First-principles data

| compound | space group | system | functional | remark | theoretical energy gap [eV] |
|---|---|---|---|---|---|
| Sc3Co2Zn | P4/mmm, no. 123 | - | hybrid DFT (HSE06) | - | 0.00 |
| ordered In1.5Ga0.5O3 | Cmc21, no. 36 | at 12 GPa | HLE17 | - | 1.81 |
| PbSi7C2Ge6 | Imm2, no. 44 | +1.6% uniaxial strain along [001], other dimensions held | DFT (r2SCAN) | - | 0.00 |
| CsCdGaCl6 | P312 | - | N12-SX | - | 5.04 |
| HgIn2Se2 | R-3m | - | mBEEF | - | 1.34 |
| La4SnSe3 | I4/mmm, no. 139 | - | hybrid DFT (HSE06) | - | 0.00 |
| ordered Hg0.25Cd0.75S0.5Se0.5 | Pmm2, no. 25 | on the lattice of HgMg3S2Se2 | evGW@r2SCAN | - | 1.42 |
| ordered CdS0.5Se0.5 | I41/amd, no. 141 | -0.75% biaxial strain in the (001) plane | HISS | - | 1.00 |
| Sc2OSeF2 | R-3m, no. 166 | on the lattice of Lu2OSeF2 | RS-DDH+SOC | - | 2.41 |
| AlB2 | P6/mmm, no. 191 | - | SOGGA | - | 0.00 |
| Hf3S2Se3Te | P3m1, no. 156 | -2.4% biaxial strain in the (0001) plane, other dimensions held | r2SCAN+D3(BJ) | - | 0.00 |
| Ti2Cr | Cmcm, no. 63 | - | hybrid DFT (HSE06) | - | 0.00 |
| HfZrO | P3m1, no. 156 | +3.6% shear strain between [0001] and [1-100] | hybrid DFT (HSE06) | - | 0.00 |
| Sr2MgSb2 | Cmc21, no. 36 | -2.4% uniaxial strain along [001] | hybrid DFT (HSE06) | - | 1.28 |
| Li3ReO4 | I-42m, no. 121 | at 5 GPa | HSEsol+SOC | - | 1.84 |
| ordered AgGa0.5In0.5S2 | I-4, no. 82 | - | hybrid DFT (HSE06) | - | 1.86 |
| TaCuAl | Imma, no. 74 | - | BEEF-vdW | - | 0.00 |
| Ag2NiGeS4 | I-4 | - | r2SCAN+rVV10 | doubtful: the run may have ended in a false, metastable or unconverged electronic or spin state | 0.00 |
| BaZn2SiGe | Imm2, no. 44 | on the lattice of BaZn2AlGe | vdW-DF-C09 | - | 0.00 |
| RuCoNiAl3 | P4mm, no. 99 | -2% biaxial strain in the (001) plane | DFT (r2SCAN) | - | 0.00 |
| AuAg | P-6m2, no. 187 | - | HSE12s | - | 0.00 |
| ordered Cd0.2Zn0.8S0.2Te0.8 | I-4, no. 82 | - | hybrid DFT (HSE06) | - | 2.03 |
| TiPd3 | I4/mmm, no. 139 | - | LAK | - | 0.00 |
| SrAgPt2Sn | I-4m2, no. 119 | - | DFT (PBEsol) | - | 0.00 |
| TiPtPdZn | I-4m2, no. 119 | on the lattice of ScPtPdZn | hybrid DFT (HSE06) | - | 0.00 |
| ZnInAlSe3Te | P1 | - | DFT (PBEsol) | - | 1.15 |
| Li6YLuAs4 | C2/m, no. 12 | - | AM05 | doubtful: the gap is so narrow that the bands may be crossed or inverted | 0.06 |
| BeZn2S3 | Imm2, no. 44 | - | HISS+SOC | - | 4.55 |
| Mo2Ru | P-3m1, no. 164 | - | HSE12 | - | 0.00 |
| MnTe2 | P-3m1, no. 164 | on the lattice of VTe2 | rVV10+SOC | - | 0.00 |
| ordered Sr0.75Ca0.25Se2 | P2, no. 3 | +2.4% uniaxial strain along [001] | SG4 | - | 0.35 |
| ScSbO4 | Cmmm, no. 65 | - | DSH | - | 4.73 |